{"compound": "AuCuSn2", "space_group": "P-6m2, hexagonal", "method": "TPSS", "remark": "doubtful: it includes the strain energy of another functional's geometry", "formation energy [eV/atom]": -0.09}
{"compound": "ordered Hf0.25Zr0.25Ti0.5Se2", "space_group": "P3m1, trigonal", "method": "r²SCAN+D3(BJ)", "volume [Å³/atom]": 23.6}
{"compound": "SnSi5C6", "space_group": "C2, monoclinic", "system": "at 20 GPa", "method": "GGA-PBE", "hole mass (harmonic mean over directions) [m_e]": 0.565}
{"compound": "Fe2CoPt5Ni2", "space_group": "P4mm, tetragonal", "method": "DFT-LDA", "magnetic moment [μB/atom]": 1.05}